When SiO2 (P6222) is calculated with LDA, the energy relative to the C2221 structure is 2.39 meV/atom.